Simulation summary

According to PBE+D3(BJ), rhombohedral Pt3SSe5 (R3) has a cell length a of 6.474 Å, a c-axis length of 14.44 Å, a mass density of 9.621 g/cm³, a mean NN distance of 2.476 Å, a shortest center-to-vertex distance in the Pt coordination polyhedron of 2.422 Å and a longest Pt bond length in the first coordination shell of 2.528 Å.

At the DFT-LDA level, monoclinic zinc tin trioxide (C2/m) (uniaxial [001] strain of -1.5%) shows a cell length a of 12.79 Å, a unit-cell parameter b of 3.219 Å, a c-axis length of 5.894 Å, a mass density of 6.525 g/cm³, a mean NN distance of 1.938 Å and a shortest center-to-vertex distance in the Zn coordination polyhedron of 1.894 Å.

At the GGA-PBE level, rutile titanium(IV) oxide (at 6 GPa) shows a cell length a of 4.594 Å, a c-axis length of 2.953 Å, a mass density of 4.255 g/cm³, a mean NN distance of 1.950 Å, a shortest center-to-vertex distance in the Ti coordination polyhedron of 1.950 Å and a longest Ti bond length in the first coordination shell of 1.975 Å. In experiments on TiO2 (rutile, P42/mnm) at ambient pressure, a = 4.58, c = 2.95 Å and the density is 4.25 g/cm³ (from X-ray cell).

At the r2SCAN meta-GGA level, In3AlN2Sb2 (Cmm2) shows a cell length a of 6.770 Å, a unit-cell parameter b of 8.573 Å, a c-axis length of 6.116 Å, a mass density of 6.016 g/cm³, a mean NN distance of 2.231 Å and a shortest center-to-vertex distance in the N coordination polyhedron of 1.855 Å.

At the GGA-PBE level, hexagonal Co5Ge3C (P6_3/mcm) shows a cell length a of 6.764 Å and a c-axis length of 5.190 Å.

According to GGA-PBEsol, TaNbC2 (Cm) has a cell length a of 16.33 Å, a unit-cell parameter b of 3.141 Å, a c-axis length of 5.446 Å, a mass density of 11.26 g/cm³, a mean NN distance of 2.213 Å and an angle β between the conventional lattice vectors a and c of 109.4 °.

At the GGA-PBE level, rhombohedral YFe3 (R-3m) shows a cell length a of 5.090 Å, a c-axis length of 24.26 Å, a mass density of 7.042 g/cm³, a mean NN distance of 2.577 Å, a shortest center-to-vertex distance in the Fe coordination polyhedron of 2.446 Å and a longest Fe bond length in the first coordination shell of 2.552 Å. As measured, YFe3 (R-3m) has a = 5.133, c = 24.6 Å (PuNi3 type).

According to PBE+U, cubic Ni3PF12 (Im-3m) has a cell length a of 7.627 Å.

At the r2SCAN+D3(BJ) level, trigonal HfTiSe4 (P-3m1) (uniaxial [11-20] strain of +1%) shows a cell length a of 3.656 Å, a c-axis length of 12.18 Å, a mass density of 6.349 g/cm³, a mean NN distance of 2.605 Å, a shortest center-to-vertex distance in the Se coordination polyhedron of 2.569 Å and a longest Se bond length in the first coordination shell of 2.648 Å.

According to PBE+U, tetragonal Ba4TiV2O10 (I4/mmm) has a cell length a of 4.060 Å and a c-axis length of 28.98 Å.

At the GGA-PBE level, rhombohedral InGaAl2O6 (R3) shows a cell length a of 5.081 Å, a c-axis length of 13.57 Å, a mass density of 5.492 g/cm³, a mean NN distance of 1.939 Å, a shortest center-to-vertex distance in the Ga coordination polyhedron of 1.940 Å and a longest Ga bond length in the first coordination shell of 2.128 Å.

According to GGA-PBEsol, orthorhombic Nb3WO8 (Immm) (uniaxial [010] strain of -0.5%) has a cell length a of 5.674 Å, a unit-cell parameter b of 6.932 Å, a c-axis length of 6.987 Å, a mass density of 7.136 g/cm³, a mean NN distance of 1.995 Å and a shortest center-to-vertex distance in the Nb coordination polyhedron of 1.988 Å.